First-principles data

r2SCAN-D4//PBE0-D3(BJ) predicts that the gas-phase reaction PMe2Br → PMe2 + Br has a bond dissociation enthalpy at 298 K of 288.2 kJ/mol. PBEsol on r2SCAN+rVV10 geometries predicts that a tetragonal P4mm PbTiO3(001) ferroelectric capacitor with Rh(001) electrodes under short-circuit boundary conditions (17 cation planes thick, ending in TiO2, fcc Rh strained to fit the film, abrupt single-domain model) (remark: not checked against measurements; carriers spilled into the film in r2SCAN+rVV10, so barriers and fields reflect a pinned band edge, not the interface) has an out-of-plane electric field in the film (negative if it opposes the polarization) of -2.5 MV/cm. DD-r2SCAN predicts that Al(i) in diamond cubic silicon (spin-polarized, total moment 1 μB at charge state +2 and 0 μB at charge state +1) (remark: such barriers missed their lab check, and real ones can be far lower) has a classical capture barrier from the configuration-coordinate curves (hole capture at charge +1) of 0.80 eV and a Marcus capture barrier (hole capture at charge +1) of 0.92 eV. r2SCAN+rVV10 predicts that a surface O atom (bonded to Si, and to Al of the adsorbate; 1.7 Å below the adsorbate-free surface's top heavy atom) beside reacted AlCl3 (split into AlCl2 (on O) and Cl (on Si)) on amorphous SiO2 after drying, with 1.4 free OH/nm² and exposed, strained Si centers (surface coverage 0.69 nm⁻²) (remark: one small patch, and a learned potential made the glass; the surface is metastable, as it has a lower form; other products may be lower) has a bond length O-Si of 1.60 Å and a bond length O-Al (to the adsorbate) of 1.73 Å. r2SCAN+rVV10 gives Ag single atom on defective free-standing 1H-WS2 monolayer with a four-atom vacancy (1 W + 3 neighbouring S) cut from the upper side (remark: this method missed its lab check) a binding energy (at its deepest site, against the free atom, positive if bound) of 2.58 eV, an energy relative to the free atom (at the transition state for passing through) of -2.16 eV, an energy relative to bulk Ag (at its deepest site) of 0.58 eV, an energy relative to bulk Ag (at the transition state for passing through) of 1.01 eV, an energy relative to an adatom on the pristine sheet (at its deepest site) of -1.88 eV and an energy relative to an adatom on the pristine sheet (at the transition state for passing through) of -1.45 eV. B3LYP-D4/C-PCM predicts that the intermediate in the aqueous cleavage of the Si-O bond of SiH2(OH)-OSiH3 (a cluster model of hydrogen silsesquioxane) by acid hydrolysis with H3O⁺ (3 further explicit waters, etchant at 1 mol/L, associative path; at this point: adduct) has a Si-O distance (bond to the leaving group) of 1.936 Å. PBE0-D3(BJ)/SMD//B3LYP-D4 gives the aqueous cleavage of the Ge-Si bond of GeF3-SiH3 (a cluster model of SiGe) by HF2⁻ (3 further explicit waters, etchant at 1 mol/L, associative path) (remark: this method missed its lab check; ωB97M-V's barriers for Ge and SiGe are far above those from measured etch rates) a Gibbs energy barrier at 25 °C (largest rise from the reactants or any minimum reached first) of 137.0 kJ/mol and a log10 of the Eyring rate per bond in s⁻¹ (25 °C, 1 mol/L of etchant) of -11.2. LAK on r2SCAN geometries gives an O atom (neighbours In at 2.08 Å (which has 5 O), In at 2.21 Å (6 O), In at 2.27 Å (4 O), In at 2.35 Å (6 O); 3.32 Å from the defect) at an O vacancy (charge +1; the missing O was bonded to 3 In; nearest metals In at 2.0 Å, In at 2.1 Å, In at 2.5 Å, In at 3.4 Å and In at 3.7 Å) in a-In2O3 (remark: not checked against measurements; a learned potential made the glass; this form is never the stable one in HSE06) an isotropic ¹⁷O hyperfine coupling of -38.1 MHz, a principal ¹⁷O hyperfine value (smallest in size) of -26.2 MHz, a principal ¹⁷O hyperfine value (middle in size) of -26.6 MHz and a principal ¹⁷O hyperfine value (largest in size) of -61.5 MHz.